HSE06+D3 gives Cs₄Li₃MgAsTe₃ [C2/m] an E_form of -1.13 eV/atom.
r2SCAN gives CaYFeNbO₆ [P2₁] a largest local moment of 3.40 μB, a saturation magnetisation μ_0M_s of 0.00 T and a ferromagnetic stabilization energy relative to the lowest competing magnetic order of -5 meV per magnetic atom.
HSE06 gives Ni₂MnO₃ [Fm3̄m] (remark: the magnetic order is undecided) a net magnetization of 0.50 μ_B/atom.
B3LYP predicts that Zn₈Be₈TiGe₁₅N₃₂ [P4̄] has a net magnetization of 0.00 μ_B/atom.